Computed values

According to r2SCAN+rVV10 shifted to the HSE06 gap, Y2NBr3 (space group #12) has a long-wavelength limit of the optical refractive index n∞ of 2.07, an optical dielectric constant of 4.27, an index of refraction n for 589 nm light of 2.13, a long-wavelength birefringence of 0.057, a birefringence (λ = 589 nm) of 0.067 and an Abbe number (νd) of 22.
According to DFT-r2SCAN, ScHfPd3 (space group #12) has an optical absorption per unit volume of a small spherical particle in water between 400 and 700 nm of 13 μm²/μm³ and an optical absorption per unit volume of a small spherical particle in water between 700 and 1350 nm of 6.6 μm²/μm³.
According to r2SCAN shifted to the HSE06 gap, Ba5Sb2O9(O2) (space group C2/c) has a long-wavelength limit of the optical refractive index n∞ of 1.89, an optical dielectric constant of 3.56, an index of refraction n for 589 nm light of 1.92, a long-wavelength birefringence of 0.038, a birefringence (λ = 589 nm) of 0.040 and an Abbe number (νd) of 44.
According to DFT-r2SCAN, ScTi2Pt2In3 (space group Amm2) has a DOS(EF) (with SOC) of 0.48 per eV per atom.